Task: estimate the PBEsol result for L12 Pu<sub>3</sub>Ga(111) (7.7 Å thick layer) (remark: not the ground state).
Answer: density of states within about 0.2 eV of the Fermi level 3.890 states/eV per atom and spin polarisation near the Fermi level 76.17 %

Q: What does LDA give for ZrTa<sub>2</sub>(10-10) (space group P6<sub>3</sub>/mmc) (9.6 Å thick layer)?
A: The density of states within about 0.2 eV of the Fermi level is 1.312 states/eV per atom.

Q: What does BEEF-vdW give for AgCuSb (space group I4/mmm)?
A: The density of states within about 0.2 eV of the Fermi level is 0.376 states/eV per atom.

Q: What does MS1 give for the (110) surface of TaCuZn2 (space group P4/mmm) (3.9 Å film)?
A: The density of states within about 0.2 eV of the Fermi level is 0.585 states/eV per atom.

Q: What does PBEsol give for the (11-20) surface of Ti4GaSn (space group P-6m2) (9.2 Å film)?
A: The density of states within about 0.2 eV of the Fermi level is 1.158 states/eV per atom.

Q: What does PBEsol give for ZrRhCuIn(110) (space group F-43m) (4.5 Å thick layer)?
A: The density of states within about 0.2 eV of the Fermi level is 1.206 states/eV per atom.

Q: What does HSE06 give for MoAs<sub>2</sub>(010) (space group C2/m) (4.9 Å thick layer)?
A: The density of states within about 0.2 eV of the Fermi level is 0.414 states/eV per atom.

Task: estimate the LDA result for RuIr<sub>5</sub> (space group Cmmm).
Answer: density of states within about 0.2 eV of the Fermi level 0.878 states/eV per atom

Task: estimate the HSE06 result for Au<sub>5</sub>Zn<sub>2</sub>Ga<sub>2</sub>(110) (space group C2/m) (7.8 Å thick layer).
Answer: density of states within about 0.2 eV of the Fermi level 0.277 states/eV per atom

Q: What does PBEsol give for Y3Se2 (space group R-3m)?
A: The density of states within about 0.2 eV of the Fermi level is 0.934 states/eV per atom.

Task: estimate the PBEsol result for Sc<sub>5</sub>Co(100) (space group C2/m) (20.3 Å thick layer).
Answer: density of states within about 0.2 eV of the Fermi level 1.389 states/eV per atom

Q: What does r2SCAN give for AgCu<sub>6</sub>(010) (space group Immm) (5.2 Å thick layer)?
A: The density of states within about 0.2 eV of the Fermi level is 0.337 states/eV per atom.

Task: estimate the LDA result for Co<sub>2</sub>WSi<sub>2</sub>(100) (space group I4/mmm) (7.0 Å thick layer).
Answer: density of states within about 0.2 eV of the Fermi level 0.902 states/eV per atom

Task: estimate the PBEsol result for TiNbVIr(110) (space group F-43m) (10.9 Å thick layer).
Answer: density of states within about 0.2 eV of the Fermi level 0.949 states/eV per atom

Q: What does N12 give for TaNb<sub>4</sub>Mn<sub>5</sub> (space group P4/mmm)?
A: The density of states within about 0.2 eV of the Fermi level is 0.327 states/eV per atom.

Task: estimate the PBEsol result for CoPt<sub>4</sub>(10-11) (space group R-3m) (9.4 Å thick layer).
Answer: density of states within about 0.2 eV of the Fermi level 1.358 states/eV per atom, spin polarisation near the Fermi level -12.19 % and largest spin moment on one atom 2.052 μB